DFT results

GaVS4 (space group Pnc2) was studied in DFT-PBEsol, where its lowest optical phonon at the zone centre (negative if imaginary) equals 74.68 cm⁻¹.

WHfO4 (space group No. 198) was studied in r2SCAN+rVV10 (remark: doubtful: it includes the strain energy of another functional's geometry), where its formation energy equals -2.38 eV per atom.

La3ScBiSb3 (space group No. 38) was studied in PET-OMat-S (machine-learned potential), where its bulk modulus equals 52 GPa.

CsRbAg2Br6 (space group No. 123) (P4/mmm-ordered, unlike-pair fraction 67%) was studied in optB88-vdW (remark: doubtful: it includes the strain energy of another functional's geometry), where its energy relative to the I-4m2 order equals -0.868 meV/atom.

CrHfF6 (space group No. 139) (ferromagnetic configuration) was studied in SCAN+rVV10, where its largest spin moment on one atom equals 3.755 μB.

MnCo3Pt2Ni2 (space group P-4m2) was studied in DFT-PBEsol, where its formation energy equals -0.08 eV per atom.

Ti3WCu3 (space group No. 160) was studied in DFT-r2SCAN, where its formation energy equals 0.17 eV per atom.

RhCo3 (space group No. 44) was studied in DFT-r2SCAN, where its computed band gap equals 0.00 eV.

K4Au2PBi (space group No. 38) (uniaxial strain ∥ [100]: +2%) was studied in DFT-PBEsol, where its energy relative to the unstrained cell equals 0.351 meV/atom and its uniaxial stress, positive in tension equals 0.198 GPa.

Within DFT-HSE06, Ru2Ge (space group No. 189) (remark: without LO-TO splitting) is found to have a highest zone-center phonon of 342 cm⁻¹.

Within HSE03, Ir7Co (space group No. 225) is found to have an elastic constant C44 of 265.3 GPa, a largest spin moment on one atom of 2.421 μB, a Poisson's ratio (Hill average) of 0.239, a longitudinal speed of sound in a polycrystal of 5.530 km/s, a transverse speed of sound in a polycrystal of 3.239 km/s and an elastic Debye temperature of 444.8 K.

Cd2Mg3S3Se2 (space group Imm2) (+1.6% biaxial strain in the (010) plane) was studied in DFT-PBEsol, where its computed smallest direct gap equals 1.737 eV.

ZrSnSe2Te2 (space group No. 164) (lattice fixed to that of ZrPtSe2Te2) was studied in v2-sregTM, where its density of states within about 0.2 eV of the Fermi level equals 0.210 states/eV per atom.

WV3O8 (space group No. 10) was studied in DFT-PBEsol, where its magnetic moment equals 0.34 μB per atom.

Within SevenNet-l3i5+D3(BJ) (machine-learned potential), Ca4Ga6O12S (space group No. 217) is found to have a lowest optical phonon at the zone centre (negative if imaginary) of 51.77 cm⁻¹.

CaCdPH (space group No. 166) was studied in DFT (LDA), where its computed band gap equals 0.73 eV.

TiPtAu7 (space group Imm2) was studied in DFT-PBEsol (remark: doubtful: it relaxed to a cell whose proportions differ from the given one's by over 8%), where its density of states within about 0.2 eV of the Fermi level equals 0.790 states/eV per atom, its shear modulus (Hill average) equals 18.80 GPa, its Young's modulus (Hill average) equals 54.46 GPa, its Poisson's ratio (Hill average) equals 0.448, its longitudinal speed of sound in a polycrystal equals 3.334 km/s and its transverse speed of sound in a polycrystal equals 1.022 km/s.

Within PBEsol+DMFT, La2Fe17 (space group No. 166) (under biaxial strain of -1% in the (0001) plane) is found to have a largest lasting moment of a d shell in the paramagnet of 1.337 μB, a largest instantaneous moment of a d shell of 2.189 μB and a mass enhancement of the quasiparticles of 2.768.

SbP3 (space group No. 146) was studied in HSE06+BSE, where its median energy of the optical transitions equals 2.776 eV.

Within DFT-PBEsol, RhCu2Al4 (space group No. 65) is found to have an elastic Debye temperature of 530.7 K.

Within TASK, SnSi5 (space group No. 42) is found to have a computed band gap of 0.53 eV.

Within DFT-PBEsol, Hf2InN (space group R3m) is found to have a formation energy of -1.16 eV per atom.

Within rev-vdW-DF2, Ba2AuNiSb2 (space group No. 187) is found to have a density of states within about 0.2 eV of the Fermi level of 0.648 states/eV per atom.

Within DFT-PBEsol, Ti8Ir3Cu5 (space group P4mm) is found to have a density of states within about 0.4 eV of the Fermi level of 0.885 states/eV per atom.

C14H16Cu2N8S4 (space group No. 2) (at a pressure of 0.5 GPa) was studied in rVV10, where its lowest optical phonon at the zone centre (negative if imaginary) equals 56.91 cm⁻¹.

Rb2CoF4 (space group No. 139) was studied in r2SCAN-L, where its density of states within about 0.2 eV of the Fermi level equals 0.639 states/eV per atom, its spin polarisation near the Fermi level equals -100 % and its largest spin moment on one atom equals 2.696 μB.

La4PtSeS2 (space group Imma) (Imma order with 62% unlike pairs) was studied in MS0, where its density of states within about 0.4 eV of the Fermi level equals 0.654 states/eV per atom.

Within PET-OMat-S (machine-learned potential), moly disilicide (space group No. 63) is found to have a formation energy of -0.27 eV per atom. As measured, MoSi2 (phase not stated) has a formation enthalpy of -31.4 kcal/mol (298 K, listed as formation energy).

Within DFT-HSE06, CdMg2ZnS4 (space group No. 156) is found to have a volume of 22.6 Å³ per atom.

Within DFT-HSE06, Co4Al3Si (space group No. 123) (at a pressure of 2.5 GPa) is found to have a volume of 10.9 Å³ per atom.

Within DFT-PBEsol, AuSi4Sb2 (space group C2/m) is found to have a volume of 21.1 Å³ per atom.

Within mTASK, Cd6S2SeTe3 (space group No. 8) (under biaxial strain of +2% in the (001) plane) is found to have an electron effective mass of 0.16 electron masses.